formula	symmetry	theory	net magnetic moment μ [Bohr magnetons per atom]
vanadium(III) chloride	R-3	GGA-PBE	0.50